DFT results

When ZnIn5Ga4 (C2/m) is calculated with GGA-PBEsol, the cell volume per atom is 21.7 A^3/atom.

We ran r²SCAN on the (11-20) face of PtRh2Ir (No. 166) (8.1 Å slab) and found that its average DOS within approximately ±0.2 eV of the Fermi level is 1.488 states/eV per atom.